Computed values

Formula & Space group & Functional & Undoped Seebeck coefficient with scattering by density of states (300 K) [μV/K] \\
\hline
orthorhombic B2 Ni1 Ta1 & Pnma & HSE06 + spin-orbit coupling & -6 \\